Crystal & Case & Functional & Remark & Ordinary component of the high-frequency dielectric tensor, E ⊥ c & ion-clamped dielectric constant parallel to c \\
\hline
ZnO (wurtzite), Na content 25% and In content 25% of cation sites & zero stress, one Zn$_{24}$Na$_{12}$In$_{12}$O$_{48}$ special quasirandom structure (SQS) & HSE & the same calculation in r2SCAN+rVV10 missed its lab check & 3.59 & 3.64 \\
GaN (wurtzite), Be content 4.17% and Si content 4.17% of cation sites & zero stress, one Ga$_{44}$Be$_{2}$Si$_{2}$N$_{48}$ special quasirandom structure (SQS) & r²SCAN & the same calculation in r2SCAN+rVV10 missed its lab check & 5.28 & 5.44 \\